We ran PBEsol + Boltzmann transport with a constant mean free path on BaCu2Ga [R-3m] (r2SCAN structure) (remark: not checked against measurements) and found that its transverse orbital magnetoresistance Δρ/ρ (averaged over three axes, with field times mean free path at 100 T nm) is 1.9 %, its transverse orbital magnetoresistance Δρ/ρ (averaged over three axes, with field times mean free path at 1000 T nm) is 38 %, its longitudinal orbital magnetoresistance Δρ/ρ (averaged over three axes, with field times mean free path at 100 T nm) is 0.72 % and its longitudinal orbital magnetoresistance Δρ/ρ (averaged over three axes, with field times mean free path at 1000 T nm) is 13 %.
When β-NbPd₃ (DFT-r2SCAN optimised structure, c0 < a0 < b0) is calculated with PBEsol + Boltzmann transport with a constant mean free path (remark: not checked against measurements), the transverse orbital magnetoresistance Δρ/ρ (averaged over three axes, with field times mean free path at 100 T nm) is 1.7 %, the transverse orbital magnetoresistance Δρ/ρ (averaged over three axes, with field times mean free path at 1000 T nm) is 53 %, the longitudinal orbital magnetoresistance Δρ/ρ (averaged over three axes, with field times mean free path at 100 T nm) is 0.54 % and the longitudinal orbital magnetoresistance Δρ/ρ (averaged over three axes, with field times mean free path at 1000 T nm) is 9.6 %.
We ran r2SCAN + Boltzmann transport with a constant mean free path on La₃Pd₄Si₄ [#71] (r2SCAN-optimized geometry with lattice parameters a < b < c) (remark: not checked against measurements) and found that its transverse orbital magnetoresistance Δρ/ρ (averaged over three axes, with field times mean free path at 100 T nm) is 2.6 %, its transverse orbital magnetoresistance Δρ/ρ (averaged over three axes, with field times mean free path at 1000 T nm) is 67 %, its longitudinal orbital magnetoresistance Δρ/ρ (averaged over three axes, with field times mean free path at 100 T nm) is 0.94 % and its longitudinal orbital magnetoresistance Δρ/ρ (averaged over three axes, with field times mean free path at 1000 T nm) is 17 %.
We ran HSE06 + Boltzmann transport with a constant mean free path on MoP₄ [#15] (r²SCAN meta-GGA geometry, axes labelled b, c, a from longest to shortest) (remark: not checked against measurements; its Fermi surface is small, so slight doping could change this greatly; this method found a gap on its coarse mesh, which may be false) and found that its transverse orbital magnetoresistance Δρ/ρ (averaged over three axes, with field times mean free path at 100 T nm) is 6.9 %, its transverse orbital magnetoresistance Δρ/ρ (averaged over three axes, with field times mean free path at 1000 T nm) is 350 %, its longitudinal orbital magnetoresistance Δρ/ρ (averaged over three axes, with field times mean free path at 100 T nm) is 0.65 % and its longitudinal orbital magnetoresistance Δρ/ρ (averaged over three axes, with field times mean free path at 1000 T nm) is 3.2 %.
When Ag₅Pb₂O₆ [#162] (at the r2SCAN equilibrium geometry) is calculated with PBEsol + Boltzmann transport with a constant mean free path (remark: not checked against measurements), the transverse orbital magnetoresistance Δρ/ρ (averaged over three axes, with field times mean free path at 100 T nm) is 0.13 %, the transverse orbital magnetoresistance Δρ/ρ (averaged over three axes, with field times mean free path at 1000 T nm) is 10 %, the longitudinal orbital magnetoresistance Δρ/ρ (averaged over three axes, with field times mean free path at 100 T nm) is 0.008 % and the longitudinal orbital magnetoresistance Δρ/ρ (averaged over three axes, with field times mean free path at 1000 T nm) is 0.41 %.
We ran HSE06 + Boltzmann transport with a constant mean free path on Zr₅Sb₄ [#193] (at the r2SCAN equilibrium geometry) (remark: not checked against measurements) and found that its transverse orbital magnetoresistance Δρ/ρ (averaged over three axes, with field times mean free path at 100 T nm) is 4.0 %, its transverse orbital magnetoresistance Δρ/ρ (averaged over three axes, with field times mean free path at 1000 T nm) is 68 %, its longitudinal orbital magnetoresistance Δρ/ρ (averaged over three axes, with field times mean free path at 100 T nm) is 2.1 % and its longitudinal orbital magnetoresistance Δρ/ρ (averaged over three axes, with field times mean free path at 1000 T nm) is 26 %.
We ran r2SCAN+SOC + Boltzmann transport with a constant mean free path on cubic Laves phase NbBe₂ (at the r2SCAN equilibrium geometry) (remark: not checked against measurements) and found that its transverse orbital magnetoresistance Δρ/ρ (averaged over three axes, with field times mean free path at 100 T nm) is 1.9 %, its transverse orbital magnetoresistance Δρ/ρ (averaged over three axes, with field times mean free path at 1000 T nm) is 58 %, its longitudinal orbital magnetoresistance Δρ/ρ (averaged over three axes, with field times mean free path at 100 T nm) is 0.94 % and its longitudinal orbital magnetoresistance Δρ/ρ (averaged over three axes, with field times mean free path at 1000 T nm) is 18 %.
We ran PBEsol + Boltzmann transport with a constant mean free path on Pd₅Ga₃ [#55] (DFT-r2SCAN optimised structure, c0 < a0 < b0) (remark: not checked against measurements) and found that its transverse orbital magnetoresistance Δρ/ρ (averaged over three axes, with field times mean free path at 100 T nm) is 2.3 %, its transverse orbital magnetoresistance Δρ/ρ (averaged over three axes, with field times mean free path at 1000 T nm) is 49 %, its longitudinal orbital magnetoresistance Δρ/ρ (averaged over three axes, with field times mean free path at 100 T nm) is 1.4 % and its longitudinal orbital magnetoresistance Δρ/ρ (averaged over three axes, with field times mean free path at 1000 T nm) is 21 %.
When rock-salt HgTe [Fm-3m] (r2SCAN structure) is calculated with PBEsol + Boltzmann transport with a constant mean free path (remark: not checked against measurements; without dispersion, so weakly bound layers or chains may lie too far apart; the lattice has imaginary phonons at 295 K in one or more functionals), the transverse orbital magnetoresistance Δρ/ρ (averaged over three axes, with field times mean free path at 100 T nm) is 1.1 %, the transverse orbital magnetoresistance Δρ/ρ (averaged over three axes, with field times mean free path at 1000 T nm) is 44 %, the longitudinal orbital magnetoresistance Δρ/ρ (averaged over three axes, with field times mean free path at 100 T nm) is 0.37 % and the longitudinal orbital magnetoresistance Δρ/ρ (averaged over three axes, with field times mean free path at 1000 T nm) is 6.3 %.
When CoIn₃ [#136] (at the r2SCAN equilibrium geometry) is calculated with r2SCAN+SOC + Boltzmann transport with a constant mean free path (remark: not checked against measurements), the transverse orbital magnetoresistance Δρ/ρ (averaged over three axes, with field times mean free path at 100 T nm) is 2.7 %, the transverse orbital magnetoresistance Δρ/ρ (averaged over three axes, with field times mean free path at 1000 T nm) is 85 %, the longitudinal orbital magnetoresistance Δρ/ρ (averaged over three axes, with field times mean free path at 100 T nm) is 1.8 % and the longitudinal orbital magnetoresistance Δρ/ρ (averaged over three axes, with field times mean free path at 1000 T nm) is 38 %.
When fluorite-type PtAl₂ [#225] (at the r2SCAN equilibrium geometry) is calculated with r2SCAN+SOC + Boltzmann transport with a constant mean free path (remark: not checked against measurements), the transverse orbital magnetoresistance Δρ/ρ (averaged over three axes, with field times mean free path at 100 T nm) is 0.20 %, the transverse orbital magnetoresistance Δρ/ρ (averaged over three axes, with field times mean free path at 1000 T nm) is 12 %, the longitudinal orbital magnetoresistance Δρ/ρ (averaged over three axes, with field times mean free path at 100 T nm) is 0.14 % and the longitudinal orbital magnetoresistance Δρ/ρ (averaged over three axes, with field times mean free path at 1000 T nm) is 8.3 %.
We ran r2SCAN+SOC + Boltzmann transport with a constant mean free path on YPd2In [Fm-3m] (r2SCAN structure) (remark: not checked against measurements; the lattice has imaginary phonons at 295 K in one or more functionals) and found that its transverse orbital magnetoresistance Δρ/ρ (averaged over three axes, with field times mean free path at 100 T nm) is 1.2 %, its transverse orbital magnetoresistance Δρ/ρ (averaged over three axes, with field times mean free path at 1000 T nm) is 34 %, its longitudinal orbital magnetoresistance Δρ/ρ (averaged over three axes, with field times mean free path at 100 T nm) is 0.50 % and its longitudinal orbital magnetoresistance Δρ/ρ (averaged over three axes, with field times mean free path at 1000 T nm) is 12 %.